Simulation summary

[PBEsol] CdCu2MgO4 [Pm, monoclinic] (remark: doubtful: the cell may not be fully relaxed): mean distance to the nearest neighbour = 1.970 Å, shortest distance from Mg to its first shell of neighbours = 1.976 Å, longest distance from Mg to its first shell of neighbours = 1.995 Å
[PBEsol] Fe2InRh3 [P-3m1, trigonal], +1% biaxial strain in the (11-20) plane, other dimensions held: mean distance to the nearest neighbour = 2.589 Å, shortest distance from Rh to its first shell of neighbours = 2.553 Å, longest distance from Rh to its first shell of neighbours = 3.242 Å